Computed values

crystal; system; functional; remark; adsorption energy (negative if bound) [eV]
HNO3 on hydroxylated α-Al2O3(0001) with 15.3 bridging OH per nm²; molecular adsorption, coverage 0.73 nm⁻²; r2SCAN+rVV10; not checked against measurements; -1.04
HfCp(NMe2)3 adsorbed on α-cristobalite SiO2(101) with 4.9 Si-CH3 per nm²; molecular adsorption, coverage 0.61 nm⁻²; HSE06-D3//r2SCAN+rVV10; not checked against measurements; -0.71